| Crystal | Symmetry | Case | Functional | Remark | Result |
|---|---|---|---|---|---|
| Ta2N | P-31m | C trapped at a vacancy of Ta, C next to 5 Ta, host N displaced off the lattice sites, including the vacancy's formation, C taken from CH4 with release of H2, removed Ta referred to the pure element | PBEsol on rescaled r2SCAN geometries | not checked against measurements | energy of solution ΔE$_{sol}$ (ZPE not included) 3.60 eV; zero-point-corrected dissolution energy (zero-point term from r²SCAN) 3.07 eV |
| the aqueous cleavage of the W-O bond of WO2(OH)-OWO2OH (a cluster model of WO3) by HF | - | 2 further explicit waters, etchant at 1 mol/L, a path on which the metal first binds the new group | ωB97M-V/SMD//B3LYP-D4 | this method missed its lab check; no saddle was found, so a constrained structure stands in for it; includes the metal's uptake of water; the metal may hold too few waters; forms with a further bridge, which can be much lower, were left out | ΔG(separated reactants → W-O cleavage TS3) at 25 °C 2.4 kJ mol⁻¹ |
| Al1 Os1 | No. 221 | Be diffusion by exchange with a vacancy, on Al's site, paired with a vacancy of Al | optB86b-vdW on r2SCAN geometries | not checked against measurements; an upper bound; activation energies built on it missed their lab check | migration energy for three-dimensional diffusion 3.37 eV; highest transition-state energy among the impurity hops, referenced to the ground-state impurity–vacancy complex 2.83 eV |
| Si in place of Hf at the 180° domain wall on (010) in polar orthorhombic (Pca21) Hf0.5Zr0.5O2 | - | with the tetragonal pattern kept and the polar layers in register, cations ordered in planes that alternate along c, at -2% biaxial strain across the polar axis, charge 0, defect at (0, 0, 0) of the non-polar parent's cell, one defect per 53 Å² of wall, wall moving with oxygen staying in its cation tetrahedron | LDA on r2SCAN+rVV10 geometries | not checked against measurements; the wall slides freely from some places | E$_{a}$ for domain-wall motion past the defect (overall, easy direction) 0.857 eV; highest overall energy barrier for domain-wall motion past the defect in the harder direction 0.869 eV |
| thermal ALD of cobalt on Co(0001) with Co(CH$_{2}$CHCH$_{2}$)(CO)$_{3}$ as the precursor and 1,3-cyclohexadiene as the co-reactant | - | doses: 10 Pa for 2 s then 100 Pa for 10 s, with 5 s purges, chd: 1,3-cyclohexadiene | a mean-field microkinetic model on r2SCAN+rVV10//rev-vdW-DF2 (worse than guessing on published processes) | this model missed its lab check; the model has no sink for the precursor's carbon, so any that stays limits growth; saturation is unsure, as dense layers rebuild the surface; no growth of Co, with solid C favoured; that may be false, as this functional puts deposition too far uphill; the precursor alone deposits more if its residues can form a compound; a gap in growth may be false, as a full layer can jam in the model | net number of Co atoms deposited per unit area per cycle at 400 °C 0.00 atoms/nm² |
| H diffusion along the Σ3 (110) twist grain boundary in bcc Mo | - | - | RPBE | the same calculation in r2SCAN missed its lab check | segregation energy referenced to the solute's lowest-energy site in bulk Mo (negative values favor segregation) -0.52 eV |
| silylated SiO$_{2}$ (α-cristobalite, (101) face) with 2.4 –OSi(CH₃)₃ and 2.4 residual OH per nm² | - | S atom (bonded to O of the surface; accepting 2 H bonds from O) of adsorbed atomic S, coverage 0.61 per nm² | r2SCAN ΔSCF on r2SCAN+rVV10 geometries | not checked against measurements; one of several forms of this termination; at best metastable, as a reacted form is lower; less sure, as electrons probably drifted into a level that the hole pulls down | S 2p3/2 XPS peak shift in binding energy, referenced to S with 2 bonded H neighbours in H$_{2}$S vapour -2.50 eV; final-state effect on the S 2p3/2 core-electron binding energy shift from S bonded to 2 H in gaseous H$_{2}$S -2.05 eV |
| bare anatase TiO2(101) | - | reaction N2H4 → NHNH2* + H* (dissociative adsorption), 1.16 nm² cell | r2SCAN+rVV10 | - | new H-O bond length in the product 0.98 Å; new N-Ti bond length in the product 2.00 Å |
| interstitial B near the interface of Si4O5N2 on Si(001) | - | 0.5 Å into the amorphous Si4O5N2 from interface 2, bonded to 1 O + 2 Si at charge +1, bonded to 1 N + 1 O + 1 Si at charge -1 | r2SCAN | one site in one model; its depth differs with its charge; the same calculation in HSE06 missed its lab check | effective U for charge state +1 3.10 eV |
| O vacancy with added H near the interface of SiO$_{2}$ on the polar faces of GaN | - | 1.2 Å into the amorphous SiO2 from interface 1, the Ga face, (0001), of GaN against SiO2 | HSE06 | one site in one model; this method missed its lab check | isotropic hyperfine coupling constant A$_{iso}$ of the 69Ga nucleus with the most spin density, charge state 0 3652.5 MHz |
| monoclinic HfO2 | P21/c | Zr on Hf's site next to interstitial Cu, charge +2, spin 1/2, about C1 symmetry, nucleus: O with 1 Cu at 1.90 Å and 3 Hf at 2.14 to 2.20 Å, 1.9 Å from the atom with the most spin, the higher in isotropic coupling's size of 2 such | r2SCAN on HSE06 geometries | - | electric quadrupole interaction constant eQV_zz/h of O-17 -3.54 MHz; spin density integrated over the atom's Voronoi cell 0.104 electrons |
| amorphous InGaZnO4 | - | O atom (bonded to 2 In and 1 Zn; 2.93 Å from the defect) at interstitial H (charge -1; as H on metal; nearest metals Zn at 1.6 Å, In at 1.9 Å, Zn at 2.5 Å, Ga at 3.5 Å and Ga at 3.5 Å) | r2SCAN | such values missed their lab check; a learned potential made the glass; usually not the lowest form at this charge | ¹⁷O quadrupolar coupling constant C_Q 5.13 MHz; quadrupolar asymmetry 0.68 |
| hcp Ru Σ7 (21$\bar{3}$0)[0001] symmetrical tilt grain boundary with Hf impurity | - | substituting for Ru 1.1 Å from the boundary plane, one solute atom per 0.61 nm² | r2SCAN | this method missed its lab check | solute segregation energy, referenced to a substitutional site in bulk Ru (negative values favour segregation) -0.91 eV |
| H-terminated Si(111) (initially one H per surface Si) with 2.6 H atoms per nm² replaced by I | - | recoil ejection of SiI from the surface, kick along the outward normal to the group SiI as a whole, which has 3 Si-Si bonds to the surface and whose Si lies 2.48 Å below the highest atom, 1.15 nm² cell at 0 K | r2SCAN molecular dynamics | not checked against measurements; it's so stretched that it may come apart | kinetic energy left in the outward centre-of-mass motion of SiI once free of the surface, estimated for a recoil of 30.77 eV 19.76 eV |
| aqueous-phase OH⁻ attack cleaving the B–O linkage of a B(OH)$_{2}$-OSi(OH)$_{3}$ cluster representing borosilicate glass | - | 1 further explicit water, etchant at 1 mol/L, associative path | ωB97M-V/SMD//B3LYP-D4 | this method missed its lab check; with so few waters the barrier may be far off | activation free energy at 25 °C (largest rise from the reactants or any earlier minimum) 47.7 kJ mol⁻¹; log₁₀(k$_{TST}$/s⁻¹) per bond (25 °C, [etchant] = 1 M) 4.4 |
| OH-terminated α-Al$_{2}$O$_{3}$(0001) with 15.3 bridging OH nm⁻² | - | band of the Al-O stretch of OH bonded to two Al (one mode per cell) at the reacting site before the step O-HfCl3* + H2O → O-HfCl2(OH)* + HCl (earlier: HfCl4 binds at O-H and loses Cl as HCl), 1.4 nm² cell | PBEsol | such values missed their lab check in r2SCAN+rVV10; less sure, as it couples to atoms that were held | harmonic frequency 674 cm-1 |
| β-Si$_{3}$N$_{4}$(0001) covered with NH$_{2}$ (6.0 nm⁻²) and NH (6.0 nm⁻²) | - | band of the umbrella of CH3 bonded to O (2 modes per cell) at the reacting site after the step N-H* + SiPh(OMe)3 → N-SiPh(OMe)2* + MeOH, 1.5 nm² cell | rev-vdW-DF2 | such values missed their lab check in r2SCAN+rVV10; the product may have lower forms | intensity-weighted ⟨ν̃_harm⟩ 1425 cm-1 |
| reaction ScCp2Cl* → ScCpCl* + (Cp)* on Al/Sc-terminated Al3Sc(111) precovered with 10.3 Sc per nm² | - | 2.03 nm² cell | rev-vdW-DF2 | this method missed its lab check on clean surfaces' barriers; the program warned about an electronic state; DFT didn't follow the whole path; it binds differently on the clean surface; the clean surface's value is doubtful | ΔΔE_TS (covered − clean, each vs. gas phase) -1.74 eV |
| wurtzite AlN | P63mc | B on Al's site next to a vacancy of N, charge +2, spin 1/2, about Cs symmetry, nucleus: Al with 4 N at 1.88 to 1.91 Å, 3.0 Å from the atom with the most spin, mean of 2 alike | HSE06 | the isotropic part lacks core polarization | isotropic hyperfine parameter a for ²⁷Al 11.4 MHz; b(²⁷Al) = (A$_{∥}$ − A$_{iso}$)/2 0.86 MHz |
| reaction Ir(acac)3* + H* → Ir(acac)2* + Hacac* on Ir(211) precovered with 5.5 H per nm² | - | 1.82 nm² cell, Hacac: acetylacetone (enol), acac: acetylacetonate | r2SCAN+rVV10//rev-vdW-DF2 | the same calculation in rev-vdW-DF2 missed its lab check on clean surfaces' barriers; the barrier may be too high, as the path starts above the reactants' lowest state; the path may rise further; only an estimate, as no saddle converged | energy barrier measured from the isolated adsorbed reactants 2.22 eV |
| Ni2 Si1 | No. 62 | substitutional Sn impurity at the Ni site ($\mathrm{Sn_{Ni}}$), the lowest of the inequivalent sites | PBEsol on r2SCAN geometries | not checked against measurements | heat of solution of tin (references: bulk Sn and bulk Ni) 3.48 eV |
| shorted metal/ferroelectric/metal capacitor with P4mm BaTiO$_{3}$ (001) on SrO-ended SrRuO$_{3}$(001) (bottom) and under SrO-ended SrMoO$_{3}$(001) (top) | - | 17 cation planes thick, ending in TiO2, cubic perovskite SrRuO3 and cubic perovskite SrMoO3 strained to fit the film, abrupt single-domain model, polarized away from the top interface, reached by spontaneous reversal from the opposite polarity | r2SCAN+rVV10 | not checked against measurements; sensitive to the k-mesh; sensitive to spin; a band edge is near the Fermi level in r2SCAN+rVV10, so carriers may spill into the film | electric displacement at the centre of the film 31.6 μC cm⁻² |
| gas-phase abstraction pathway from SiH$_{2}$I$_{2}$ + CF$_{3}$ to SiHI$_{2}$ + CHF$_{3}$ | - | - | r2SCAN-D4//ωB97X-D3(BJ) | the same calculation in ωB97M-V missed its lab check on activation energies | activation enthalpy at 298 K relative to the separated reactants on the doublet surface -1.8 kJ mol⁻¹ |
| non-crystalline TeO$_{2}$ | - | reaction Te-O + H2O → Te-OH + H-O of one molecule with one Te-O bond, at one 2.13 Å bond picked for a low transition state, with the attacked Te bonded to 4 O, and the leaving O to 2 Te at an angle of 112° to the bond | r2SCAN+rVV10 | this method missed its lab check on reaction energies; a learned potential made the glass | Gibbs free energy of reaction at 25 °C with each gas at 1 bar -0.02 eV; Gibbs free energy of reaction at 400 °C with each gas at 1 bar 0.58 eV; Gibbs free energy of reaction at 900 °C with each gas at 1 bar 1.33 eV |
| gas-phase reaction of copper acetylacetonate, Cu(acac)2, with atomic oxygen to form Cu(CH$_{3}$C(O)CHC(CH$_{2}$)O)(acac) and OH | - | acac: acetylacetonate | transition-state theory with Eckart tunneling on ωB97M-V//ωB97X-D3(BJ) | not checked against measurements | decadic logarithm of the limiting high-pressure rate constant k$_{∞}$ in cm³ molecule⁻¹ s⁻¹ at 100 °C on the quartet potential energy surface -14.2; decadic logarithm of the limiting high-pressure rate constant k$_{∞}$ in cm³ molecule⁻¹ s⁻¹ at 200 °C on the quartet potential energy surface -13.7; decadic logarithm of the limiting high-pressure rate constant k$_{∞}$ in cm³ molecule⁻¹ s⁻¹ at 300 °C on the quartet potential energy surface -13.4; decadic logarithm of the limiting high-pressure rate constant k$_{∞}$ in cm³ molecule⁻¹ s⁻¹ at 400 °C on the quartet potential energy surface -13.1 |
| a-In–Ga–Zn–O with cation ratio In:Ga:Zn = 2:1:3 | - | O atom (bonded to 4 Zn; 3.18 Å from the defect) at an O vacancy holding one H (charge -1; as H on metal; the missing O was bonded to 2 In and 1 Ga; nearest metals In at 1.9 Å, Ga at 1.9 Å, In at 2.4 Å, Zn at 2.6 Å and Zn at 3.3 Å) | LAK on r2SCAN geometries | such values missed their lab check; a learned potential made the glass; it may ionize in a larger cell; metals trap two of the electrons, and in HSE06 such forms are almost never as stable as charge +1 | ¹⁷O quadrupolar coupling constant C_Q -2.81 MHz |
| Ga on As's site near the interface of Al2O3 on In0.5Ga0.5As(110) | - | 0.7 Å into the In0.5Ga0.5As from interface 1, the upper (110) face of In0.5Ga0.5As against Al2O3, at a site bonded to 1 Al + 2 Ga + 1 In | HISS | one site in one model; shallow levels aren't counted; includes a wider rearrangement of the stack | stable charge state q at E$_{F}$ = E$_{V}$ (In$_{0.5}$Ga$_{0.5}$As) 2 e; favored charge state under n-type-limit conditions, E$_{F}$ = E$_{C}$ of In$_{0.5}$Ga$_{0.5}$As 0.00 e |
| OH⁻-induced splitting of Zr(OH)$_{3}$-OZr(OH)$_{3}$ (ZrO$_{2}$ model cluster) at its Zr–O bond under aqueous conditions | - | 3 further explicit waters, etchant at 1 mol/L, hydrolysis | r2SCAN-D4/SMD//B3LYP-D4 | this method missed its lab check; includes the metal's uptake of water; the metal may hold too few waters; forms with a further bridge, which can be much lower, were left out | ΔG of the reactant complex vs. separated reactants (25 °C) -108.4 kJ mol⁻¹; free energy change from the separate reactants to the Zr-O bond-breaking transition state at 25 °C -66.1 kJ mol⁻¹ |
| cubic In$_{2}$O$_{3}$ | - | substitutional Ru impurity at the In site ($\mathrm{Ru_{In}}$), S6-symmetric In site, charge +2, 3 unpaired electrons, no free-carrier scattering, 1e20 defects/cm³ | PBEsol (partly with r2SCAN force constants) + T-matrix and Boltzmann transport | the same calculation in r2SCAN missed its lab check on dopants that give free carriers; the defect's scattering is probably a little low; leaves out scattering by the defect's spin or reorientation; the change in the bonds probably reaches beyond the atoms calculated | average inverse phonon lifetime due to defects at 0.5 THz 0.020 ns⁻¹; average inverse phonon lifetime due to defects at 1 THz 0.30 ns⁻¹; average inverse phonon lifetime due to defects at 1.5 THz 1.6 ns⁻¹; average inverse phonon lifetime due to defects at 2 THz 6.2 ns⁻¹; average inverse phonon lifetime due to defects at 3 THz 49 ns⁻¹; average inverse phonon lifetime due to defects at 4 THz 65 ns⁻¹ |
| O-Hf2 dangling bond near the amorphous-HfO$_{2}$/monolayer-WS$_{2}$ heterointerface | - | 1.2 Å into the amorphous HfO2 from interface 2 | HSE06+D3(BJ) | one site in one model; the defect moves or rebonds away from this site; this method missed its lab check | energy separation from the monolayer WS$_{2}$ VBM up to the (+1/-1) transition level 0.16 eV |
| parallel bilayer of CdI2-type PbBr2 sliding from AbC AbC to AbC BcA stacking | - | sites lettered from the bottom, anions in capitals | optB86b-vdW | not checked against measurements; sensitive to the choice of valence shells | E$_{bind}$ in the AbC AbC stacking 13.95 meV/Å²; sliding barrier out of AbC AbC stacking 21.34 meV per unit cell; areal sliding energy barrier out of AbC AbC stacking 1.301 meV/Å²; sliding barrier out of AbC BcA stacking 19.82 meV per unit cell; peak shear stress τ$_{max}$, sliding from the AbC AbC stacking 266 MPa |
| o-Hf$_{0.5}$Zr$_{0.5}$O$_{2}$(100)/a-SiO$_{2}$ heterostructure | - | O atom (bonded to 2 Si at 1.65 to 1.86 Å, 1 La at 2.46 Å and 1 Hf at 2.58 Å; bonded to the added La; 0.5 Å into the amorphous SiO2 from the interface) at an O vacancy with 2 La in place of Hf and Zr beside it (charge -2; 0.8 Å into the orthorhombic Hf0.5Zr0.5O2 from the interface) in a stack | r2SCAN ΔSCF on HSE06 geometries | atoms' shifts narrowly missed their lab check; one small model of the interface; the alloy is an ordered stand-in | O 1s CLS vs. the same atom with the defect absent -1.69 eV |